a calculation of effective masses (r2SCAN on HSE06's structure, without spin-orbit coupling) predicts that LiGaAs₂O₇ (C2) has a hole effective mass in the lightest direction of 2.31 m0, a hole effective mass in the heaviest direction of 11.63 m0, a splitting between the top two valence bands at the VBM of 0.32 eV, a minimum interband spacing to the next-higher band over near-edge electron states of 3.66 eV and a minimum splitting between the top two valence bands near the VBM of 0.17 eV. a calculation of effective masses (r2SCAN on HSE06's structure, without spin-orbit coupling) predicts that CdGa₂SiN₄ (I4̄2m) has a hole effective mass in the lightest direction of 1.17 m0, a hole effective mass in the heaviest direction of 1.63 m0, a splitting between the top two valence bands at the VBM of 1.35 eV, a minimum interband spacing to the next-higher band over near-edge electron states of 1.37 eV and a minimum splitting between the top two valence bands near the VBM of 1.10 eV. a calculation of effective masses (r2SCAN on HSE06's structure, without spin-orbit coupling) predicts that Pb₂ScSbO₆ (R3) has a hole effective mass in the lightest direction of 1.06 m0, a hole effective mass in the heaviest direction of 1.12 m0, a splitting between the top two valence bands at the VBM of 0.43 eV, a minimum interband spacing to the next-higher band over near-edge electron states of 0.88 eV and a minimum splitting between the top two valence bands near the VBM of 0.31 eV. a calculation of effective masses (r2SCAN on HSE06's structure, without spin-orbit coupling) gives CaSnN₂ (I4̄2d) a hole effective mass in the lightest direction of 0.60 m0, a hole effective mass in the heaviest direction of 3.56 m0, a splitting between the top two valence bands at the VBM of 0.49 eV, a minimum interband spacing to the next-higher band over near-edge electron states of 2.67 eV and a minimum splitting between the top two valence bands near the VBM of 0.39 eV. a calculation of effective masses (r2SCAN on HSE06+D3's structure, without spin-orbit coupling) predicts that TlHS (Cmc2₁) has a hole effective mass in the lightest direction of 0.24 m0, a hole effective mass in the heaviest direction of 1.31 m0, a splitting between the top two valence bands at the VBM of 0.30 eV, a minimum interband spacing to the next-higher band over near-edge electron states of 0.00 eV and a minimum splitting between the top two valence bands near the VBM of 0.06 eV. a calculation of effective masses (r2SCAN on HSE06's structure, without spin-orbit coupling) predicts that NaSi₂N₃ (Cmc2₁) has a hole effective mass in the lightest direction of 0.90 m0, a hole effective mass in the heaviest direction of 4.03 m0, a splitting between the top two valence bands at the VBM of 0.61 eV, a minimum interband spacing to the next-higher band over near-edge electron states of 0.57 eV and a minimum splitting between the top two valence bands near the VBM of 0.21 eV. a calculation of effective masses (r2SCAN on HSE06's structure, without spin-orbit coupling) gives KAg3Se2 (C2/m) a hole effective mass in the lightest direction of 0.27 m0, a hole effective mass in the heaviest direction of 8.21 m0, a splitting between the top two valence bands at the VBM of 0.32 eV, a minimum interband spacing to the next-higher band over near-edge electron states of 1.32 eV, a minimum splitting between the top two valence bands near the VBM of 0.05 eV and an average effective mass of the heavier carrier (r2SCAN) of 0.71 m0. a calculation of effective masses (r2SCAN on HSE06's structure, without spin-orbit coupling) gives Li₂SnO₃ (C2/m) a hole effective mass in the lightest direction of 1.58 m0, a hole effective mass in the heaviest direction of 3.73 m0, a splitting between the top two valence bands at the VBM of 0.36 eV, a minimum interband spacing to the next-higher band over near-edge electron states of 3.03 eV and a minimum splitting between the top two valence bands near the VBM of 0.00 eV. a calculation of effective masses (r2SCAN on HSE06's structure, without spin-orbit coupling) gives ZnGaBO₄ (I4̄) a hole effective mass in the lightest direction of 2.46 m0, a hole effective mass in the heaviest direction of 2.95 m0, a splitting between the top two valence bands at the VBM of 0.43 eV, a minimum interband spacing to the next-higher band over near-edge electron states of 4.21 eV and a minimum splitting between the top two valence bands near the VBM of 0.26 eV. a calculation of effective masses (r2SCAN on HSE06's structure, without spin-orbit coupling) gives Cd₂P₃Cl (C2/c) a hole effective mass in the lightest direction of 0.40 m0, a hole effective mass in the heaviest direction of 0.81 m0, a splitting between the top two valence bands at the VBM of 0.82 eV, a minimum interband spacing to the next-higher band over near-edge electron states of 1.03 eV, a minimum splitting between the top two valence bands near the VBM of 0.46 eV and an average effective mass of the heavier carrier (r2SCAN) of 0.60 m0. a calculation of effective masses (r2SCAN on HSE06's structure, without spin-orbit coupling) predicts that Na2SnTeO6 (R-3) has a hole effective mass in the lightest direction of 1.88 m0, a hole effective mass in the heaviest direction of 4.41 m0, a splitting between the top two valence bands at the VBM of 0.00 eV, a min[E_CB2(k) − E_CB1(k)] for k near the CBM (r2SCAN) of 5.00 eV and a minimum splitting between the top two valence bands near the VBM of 0.00 eV. a calculation of effective masses (r2SCAN on HSE06's structure, without spin-orbit coupling) gives InGeSbO₆ (P312) a hole effective mass in the lightest direction of 1.65 m0, a hole effective mass in the heaviest direction of 17.39 m0, a splitting between the top two valence bands at the VBM of 0.54 eV, a min[E_CB2(k) − E_CB1(k)] for k near the CBM (r2SCAN) of 4.45 eV and a minimum splitting between the top two valence bands near the VBM of 0.02 eV. a calculation of effective masses (r2SCAN on HSE06's structure, without spin-orbit coupling) gives cubic perovskite PbGeO₃ a hole effective mass in the lightest direction of 0.61 m0, a hole effective mass in the heaviest direction of 0.61 m0, a splitting between the top two valence bands at the VBM of 1.50 eV, a minimum interband spacing to the next-higher band over near-edge electron states of 5.00 eV and a minimum splitting between the top two valence bands near the VBM of 1.33 eV. a calculation of effective masses (r2SCAN on HSE06's structure, without spin-orbit coupling) gives SrLaCuS₃ (Pnma) a hole effective mass in the lightest direction of 0.70 m0, a hole effective mass in the heaviest direction of 1.61 m0, a splitting between the top two valence bands at the VBM of 0.24 eV, a minimum interband spacing to the next-higher band over near-edge electron states of 0.09 eV, a minimum splitting between the top two valence bands near the VBM of 0.13 eV and a splitting between the spin-up and spin-down conduction band minima of 0.00 eV. a calculation of effective masses (r2SCAN on HSE06's structure, without spin-orbit coupling) gives PtGeS (P2₁3) a hole effective mass in the lightest direction of 0.36 m0, a hole effective mass in the heaviest direction of 0.36 m0, a splitting between the top two valence bands at the VBM of 0.55 eV, a minimum interband spacing to the next-higher band over near-edge electron states of 0.04 eV, a minimum splitting between the top two valence bands near the VBM of 0.18 eV and a largest r²SCAN effective mass of either carrier type along any direction of 1.85 m0. a calculation of effective masses (r2SCAN on HSE06's structure, without spin-orbit coupling) predicts that MgGaGeN₃ (P2₁) has a hole effective mass in the lightest direction of 0.40 m0, a hole effective mass in the heaviest direction of 3.08 m0, a splitting between the top two valence bands at the VBM of 0.16 eV, a minimum interband spacing to the next-higher band over near-edge electron states of 2.29 eV and a minimum splitting between the top two valence bands near the VBM of 0.07 eV. a calculation of effective masses (r2SCAN on HSE06's structure, without spin-orbit coupling) gives Ba₂CdWO₆ (C2/m) a hole effective mass in the lightest direction of 0.90 m0, a hole effective mass in the heaviest direction of 1.05 m0, a splitting between the top two valence bands at the VBM of 0.31 eV, a minimum interband spacing to the next-higher band over near-edge electron states of 0.40 eV and a minimum splitting between the top two valence bands near the VBM of 0.00 eV. r2SCAN+D4 predicts that ZnWO₂Cl₄ (I4̄m2) has a hole effective mass in the lightest direction of 2.38 m0, a hole effective mass in the heaviest direction of 8.71 m0, a splitting between the top two valence bands at the VBM of 0.00 eV and a mean in-plane effective mass of electrons me* of 0.19 m0. r²SCAN predicts that Ge₂O₃ (R3̄) has a hole effective mass in the lightest direction of 0.64 m0, a hole effective mass in the heaviest direction of 1.00 m0, a splitting between the top two valence bands at the VBM of 1.98 eV, a minimum interband spacing to the next-higher band over near-edge electron states of 0.36 eV and a minimum splitting between the top two valence bands near the VBM of 1.80 eV. a calculation of effective masses (r2SCAN on HSE06's structure, without spin-orbit coupling) gives Sr₂PbO₄ (I4/mmm) a hole effective mass in the lightest direction of 0.66 m0, a hole effective mass in the heaviest direction of 21.75 m0, a splitting between the top two valence bands at the VBM of 0.12 eV, a min[E_CB2(k) − E_CB1(k)] for k near the CBM (r2SCAN) of 2.71 eV and a minimum splitting between the top two valence bands near the VBM of 0.04 eV. a calculation of effective masses (r2SCAN on HSE06+D3's structure, without spin-orbit coupling) gives β-HfNI a hole effective mass in the lightest direction of 0.59 m0, a hole effective mass in the heaviest direction of 1.97 m0, a splitting between the top two valence bands at the VBM of 0.00 eV, a minimum interband spacing to the next-higher band over near-edge electron states of 1.31 eV and a minimum splitting between the top two valence bands near the VBM of 0.00 eV. a calculation of effective masses (r2SCAN on HSE06's structure, without spin-orbit coupling) predicts that Ba₇TiSn₆O₂₁ (R3̄) has a hole effective mass in the lightest direction of 2.08 m0, a hole effective mass in the heaviest direction of 2.09 m0, a splitting between the top two valence bands at the VBM of 0.00 eV, a minimum interband spacing to the next-higher band over near-edge electron states of 1.17 eV, a minimum splitting between the top two valence bands near the VBM of 0.00 eV and a splitting between the spin-up and spin-down conduction band minima of 0.00 eV. a calculation of effective masses (r2SCAN on HSE06's structure, without spin-orbit coupling) gives K4TiO4 (P-43m) a hole effective mass in the lightest direction of 29.69 m0, a hole effective mass in the heaviest direction of 29.69 m0, a splitting between the top two valence bands at the VBM of 0.00 eV, a minimum interband spacing to the next-higher band over near-edge electron states of 0.90 eV and a minimum splitting between the top two valence bands near the VBM of 0.00 eV. a calculation of effective masses (r2SCAN on HSE06's structure, without spin-orbit coupling) gives layered α-LiAlO₂ a hole effective mass in the lightest direction of 0.91 m0, a hole effective mass in the heaviest direction of 4.09 m0, a splitting between the top two valence bands at the VBM of 0.37 eV, a minimum interband spacing to the next-higher band over near-edge electron states of 1.87 eV and a minimum splitting between the top two valence bands near the VBM of 0.04 eV. a calculation of effective masses (r2SCAN on HSE06's structure, without spin-orbit coupling) gives Mg3Al2O6 (C2/m) a hole effective mass in the lightest direction of 0.82 m0, a hole effective mass in the heaviest direction of 8.57 m0, a splitting between the top two valence bands at the VBM of 0.66 eV, a minimum interband spacing to the next-higher band over near-edge electron states of 3.18 eV and a minimum splitting between the top two valence bands near the VBM of 0.14 eV. a calculation of effective masses (r2SCAN on HSE06's structure, without spin-orbit coupling) gives MgCdS₂ (R3̄m) a hole effective mass in the lightest direction of 0.98 m0, a hole effective mass in the heaviest direction of 1.24 m0, a splitting between the top two valence bands at the VBM of 0.00 eV, a min[E_CB2(k) − E_CB1(k)] for k near the CBM (r2SCAN) of 2.53 eV and a minimum splitting between the top two valence bands near the VBM of 0.00 eV. a calculation of effective masses (r2SCAN on HSE06's structure, without spin-orbit coupling) gives Ge4Te3S (R3m) a hole effective mass in the lightest direction of 0.195 m0, a hole effective mass in the heaviest direction of 0.365 m0, a splitting between the top two valence bands at the VBM of 0.51 eV and an average effective mass of the heavier carrier of 0.38 m0. a calculation of effective masses (r2SCAN on HSE06's structure, without spin-orbit coupling) predicts that β-TeO₃ has a hole effective mass in the lightest direction of 2.58 m0, a hole effective mass in the heaviest direction of 4.51 m0, a splitting between the top two valence bands at the VBM of 0.07 eV, a minimum interband spacing to the next-higher band over near-edge electron states of 5.00 eV and a minimum splitting between the top two valence bands near the VBM of 0.00 eV. r2SCAN+D4 gives ZrNBr (Pmmn) a hole effective mass in the lightest direction of 0.41 m0, a hole effective mass in the heaviest direction of 14.76 m0, a splitting between the top two valence bands at the VBM of 0.50 eV and a mean in-plane effective mass of electrons me* of 0.35 m0. a calculation of effective masses (r2SCAN on HSE06+D3's structure, without spin-orbit coupling) gives NaTaTe₂ (P6₃/mmc) a hole effective mass in the lightest direction of 0.34 m0, a hole effective mass in the heaviest direction of 7.78 m0, a splitting between the top two valence bands at the VBM of 0.00 eV, a minimum interband spacing to the next-higher band over near-edge electron states of 0.60 eV, a minimum splitting between the top two valence bands near the VBM of 0.00 eV and an average effective mass of the heavier carrier (r2SCAN) of 0.50 m0. a calculation of effective masses (r2SCAN on HSE06's structure, without spin-orbit coupling) predicts that cristobalite-type PON (I2₁2₁2₁) has a hole effective mass in the lightest direction of 1.58 m0, a hole effective mass in the heaviest direction of 3.34 m0, a splitting between the top two valence bands at the VBM of 1.95 eV, a minimum interband spacing to the next-higher band over near-edge electron states of 0.15 eV and a minimum splitting between the top two valence bands near the VBM of 1.72 eV. a calculation of effective masses (r2SCAN on HSE06+D3's structure, without spin-orbit coupling) predicts that AlI₃ (R3̄) has a hole effective mass in the lightest direction of 1.08 m0, a hole effective mass in the heaviest direction of 2.48 m0, a splitting between the top two valence bands at the VBM of 0.10 eV, a minimum interband spacing to the next-higher band over near-edge electron states of 1.30 eV, a minimum splitting between the top two valence bands near the VBM of 0.00 eV and an average effective mass of the heavier carrier (r2SCAN) of 1.33 m0.